DFT results

| Crystal | Symmetry | Functional | Result |
|---|---|---|---|
| trigonal indium aluminum phosphide InAl$_{2}$P$_{3}$ | P3m1 | DFT-r2SCAN | Voigt–Reuss–Hill shear modulus 45.03 GPa; Hill-averaged Young's modulus 114.3 GPa; c$_{11}$ 151.3 GPa; c$_{12}$ 53.09 GPa; c$_{13}$ 42.81 GPa |
| MgZn3Se4 | Cm | MACE-MPA-0 (machine-learned potential) | Voigt–Reuss–Hill shear modulus 21.65 GPa; Hill-averaged Young's modulus 57.13 GPa; Poisson's ratio (Voigt–Reuss–Hill average) 0.319; longitudinal sound speed in the polycrystalline material 4.249 km/s; transverse elastic wave velocity in the polycrystal 2.189 km/s; Debye temperature (elastic) 250.8 K |
| Al4 As6 Ga1 In1 | P3m1 | PET-OMat-S (machine-learned potential) | Voigt–Reuss–Hill shear modulus 36.01 GPa; Hill-averaged Young's modulus 90.51 GPa; c$_{11}$ 115.6 GPa; c$_{12}$ 38.17 GPa; c$_{13}$ 31.05 GPa; c$_{33}$ 126.5 GPa |
| rhombohedral sodium silver oxide NaAg$_{7}$O$_{4}$ | R$\bar{3}$m | MACE-MPA-0 (machine-learned potential) | Voigt–Reuss–Hill shear modulus 3.25 GPa; Hill-averaged Young's modulus 9.56 GPa; c$_{11}$ 53.67 GPa; c$_{12}$ 48.88 GPa; c$_{13}$ 52.48 GPa; c$_{33}$ 67.54 GPa |
| monoclinic GeO$_{4}$Zr | P2/c | rigid-ion Morse (force field) | Voigt–Reuss–Hill shear modulus 59.55 GPa; Hill-averaged Young's modulus 162.9 GPa; Poisson's ratio (Voigt–Reuss–Hill average) 0.367; longitudinal sound speed in the polycrystalline material 7.418 km/s; transverse elastic wave velocity in the polycrystal 3.395 km/s; Debye temperature (elastic) 494.7 K |
| tetragonal indium sodium oxide InNaO | P4/mmm | MACE-MPA-0 (machine-learned potential) | Voigt–Reuss–Hill shear modulus 37.93 GPa; Hill-averaged Young's modulus 94.36 GPa; largest normal-mode wavenumber at the simulation cell's Brillouin-zone center 376.1 cm⁻¹ |
| hexagonal indium aluminum telluride InAlTe$_{3}$ | P6$_{3}$/mmc | DFT-PBE | Voigt–Reuss–Hill shear modulus 10.79 GPa; Hill-averaged Young's modulus 29.81 GPa; c$_{11}$ 52.80 GPa; c$_{12}$ 45.98 GPa; c$_{13}$ 23.60 GPa; c$_{33}$ 87.04 GPa |
| Ga4AlP5 | Cm | SevenNet-0 (machine-learned potential) | Voigt–Reuss–Hill shear modulus 28.26 GPa; Hill-averaged Young's modulus 75.12 GPa; Poisson's ratio (Voigt–Reuss–Hill average) 0.329; hardness (Vickers, empirical estimate) 4.267 GPa; longitudinal sound speed in the polycrystalline material 5.504 km/s; transverse elastic wave velocity in the polycrystal 2.777 km/s |